Simulation summary

crystal; space group; system; method; remark; result; experiment
Ag₂RbFrTe₂; P-3m1, #164; -; DFT (PBEsol); -; ΔE_f -0.60 eV/atom; -
CsIrSe2; R-3m; on the lattice of CsIrS2; DD-RSH-CAM; -; calculated bandgap energy 2.14 eV; -
Pd₉Al₂Mn; P-3m1, #164; -; DFT (PBEsol); -; ΔE_f -0.48 eV/atom; -
Zr₃B₄; Immm, #71; -; hybrid DFT (HSE06); -; volume 12.0 Å3/atom; -
AlGa₅N₂Sb₄; P3m1, #156; -; DFT (PBEsol); without LO-TO splitting; highest Γ-point phonon frequency 600 cm-1; -
Cu2S; P43212; -; DFT (PBEsol); -; "lowest zone-center optical phonon frequency (negative if imaginary) 53.09 cm-1; average κ_L at 300 K 1.420 W/m·K; in-plane (⊥ c) lattice thermal conductivity at 300 K 1.528 W/m·K; lattice thermal conductivity κ_L along c at 300 K 1.204 W/m·K; average lattice thermal conductivity of the isotopically pure crystal at 300 K 1.423 W/m·K"; Cu2S (phase not stated): thermal conductivity = 0.00418 W/(cm K) (293.2 K, electrical conductivity 370 S/cm), thermal conductivity = 0.00418 W/(cm K) (293.2 K)
ZrSc₂MgN₄; I-42m, #121; -; DFT (PBEsol); -; effective mass of electrons 1.49 mₑ; -
Sc₄N₃; I4/mmm, #139; -; SevenNet-0 (machine-learned potential); -; ΔE_f -1.67 eV/atom; -
SnAuAs; P3m1, #156; -; DFT (PBEsol); doubtful; mean carrier speed at the Fermi energy 9.792 10⁵ m/s; -
AlInPSb; P222₁, #17; -; rev-vdW-DF2; doubtful: the gap is so narrow that the bands may be inverted; directionally averaged hole effective mass (harmonic mean) 0.089 mₑ; -
MnZr₂Ta; Immm, #71; -; DFT (PBEsol); -; "aggregate shear-wave velocity V_S 2.275 km/s; elastic-constant Debye temperature T_D 293.1 K"; -
ordered Sn₀.₅Ge₀.₅S₂; I-4, #82; -; DFT-LDA; doubtful: it relaxed to a cell whose proportions differ from the given one's by over 8%; effective mass of electrons 0.27 mₑ; -
ordered Mg₀.₅Cd₀.₅O; R3m, #160; at p = 8 GPa; DFT (r2SCAN); -; "lattice parameter a 3.283 angstrom; lattice parameter c 16.82 angstrom; theoretical density 5.354 g/cm³; mean distance to the closest neighbouring atom 1.981 angstrom; minimum first-shell coordination distance d_min of Mg 1.904 angstrom; maximum first-shell bond length around magnesium 1.980 angstrom"; -
BiNa₅F₈; C2/m, #12; -; SOGGA11; doubtful; effective mass of electrons 1.13 mₑ; -
Al₂GaP₂Sb; Imm2, #44; -; hybrid DFT (HSE06); -; effective mass of electrons 0.21 mₑ; -
Ni₂Ti₂GeSi; P4mm, #99; -; hybrid DFT (HSE06); -; near-Fermi-level density of states (DOS, window half-width ≈ 0.2 eV) 0.305 states/eV per atom; -